{"compound": "CsCo2NbO6", "space_group": "Pmn21", "method": "PBE+U", "maximum local spin moment [μB]": 2.860}
{"compound": "CdMnSe₂", "space_group": "P3m1, no. 156", "method": "r2SCAN", "remark": "not the ground state", "maximum local spin moment [μB]": 4.333}